1. HoAu2Si2 in I4/mmm, (100) surface, 4.2 Å film: DFT (PBEsol) surface formation energy 1.20 J m-2
2. KTe3O6F in R-3, no. 148, neutral vacant K site, 44-atom cell: DFT-LDA (remark: doubtful) net magnetic moment of the simulation cell (spin only) 0.042 Bohr magnetons, highest spin moment of any atom 0.002 Bohr magnetons
3. Au2InSn in Pmmn, no. 59: HSE06 hybrid DFT calculated band gap 0.00 eV
4. HfTaW2C4 in P-1, no. 2: DFT (PBEsol) average DOS within approximately ±0.4 eV of the Fermi level 0.252 states/eV per atom
5. PdPtGe (100) surface in I-4m2, no. 119, 6.0 Å film: DFT (PBEsol) calculated band gap 0.00 eV
6. Cu2AlBSe4 (100) surface in I-4, no. 82, 8.1 Å film: HISS+SOC (remark: doubtful: the cells may differ in a second way, such as a distortion that only some of them made, so their differences needn't come from the stated change) conduction band minimum below the vacuum level 3.87 eV
7. W3Mo2 (010) surface in Fmmm, no. 69, 8.9 Å film: r2SCAN meta-GGA surface formation energy 3.32 J m-2
8. Ba2AuO2F in R-3m, no. 166: DFT (PBEsol) B_0 47 GPa
9. 2H-MoS2 in P6_3/mmc, no. 194, Mo-site Hf, 12.5% Hf: HSE06+D3(BJ) calculated width of the largest electronic gap close to E_F 0.552 eV, calculated gap between the highest occupied and lowest unoccupied levels 0.000 eV
10. Ti7VSi8 in Pmmm, no. 47: vdW-DF2 average DOS within approximately ±0.4 eV of the Fermi level 0.634 states/eV per atom
11. Cd3Ga2GeO8 in Cm, no. 8, neutral vacant Cd site (site 2 of 3), 28-atom cell: r2SCAN meta-GGA net magnetic moment of the simulation cell (spin only) 2 Bohr magnetons, highest spin moment of any atom 0.662 Bohr magnetons
12. AlBr4 in P-1: HSE06+D3(BJ) calculated width of the largest electronic gap close to E_F 3.466 eV, calculated gap between the highest occupied and lowest unoccupied levels 3.466 eV
13. BiAsSe in Pnma, no. 62, As-site Sn, 1 in 8: r2SCAN+SOC (remark: doubtful: it includes the strain energy of another functional's geometry) ΔE_sub 0.39 eV
14. Cs3AgF4 in Immm, neutral Cs vacancy (6-fold site), 32-atom cell, from the pure elements: DFT (PBEsol) formation energy 3.53 eV
15. Cu4Mg2SiGeS8 in Amm2: PET-OMAD-S+D3(BJ) (machine-learned potential) cell volume per atom 18.0 Å^3/atom
16. Ta2Mn3Au in P6_3/mmc, no. 194: HSE06 hybrid DFT calculated band gap 0.00 eV